Compound, Symmetry, Theory, Result
hexagonal Mg2Ni, P6222, DFT (r2SCAN), plasma frequency 4.04 eV; rms Fermi velocity 4.73 ×10⁵ m/s; resistivity times mean free path 15.4 ×10⁻¹⁶ Ω m²; lowest plasma frequency 3.64 eV; highest plasma frequency 4.72 eV; resistivity times mean free path along best axis 12.1 ×10⁻¹⁶ Ω m²
RaSe2, C2/c, r2SCAN+rVV10, mean electron mass 0.32 electron masses
Ag4In3, I4/mmm, DFT (r2SCAN), volume 20.0 Å³ per atom
Y3SiS2, P-3m1, DFT (r2SCAN), mean Bader basin volume (Y) 15.7 Å³; mean Bader basin volume (Si) 32.3 Å³; mean Bader basin volume (S) 28.5 Å³